ordered Cd0.5Zn0.5Se (P3m1, #156), on the lattice of CdZnS2 by DFT-PBE → mean distance to the nearest neighbour 2.423 Å, mean distance from the Se site to its 4 nearest neighbours 2.470 Å
Sr2ZrSnO6 (I4/m), -1% biaxial strain in the (110) plane by DFT-HSE06 → calculated smallest direct gap 6.095 eV
TiSn3S6Se2 (Cm, #8), -1.2% biaxial strain in the (001) plane by DFT-PBE (remark: doubtful: the gap is so narrow that the bands may be crossed or inverted) → calculated band gap 0.1 eV
LiPtCd2 (Fm-3m, #225) by optB86b-vdW → density of states within about 0.2 eV of the Fermi level 0.325 states/eV per atom, mean Fermi velocity 10.26 10⁵ m/s